compound & space group & case & functional & density of states within about 0.2 eV of the Fermi level [states/eV per atom] \\
\hline
YNi2Si2 & I4/mmm & (100) surface, 3.9 Å film & DFT-PBEsol & 0.774 \\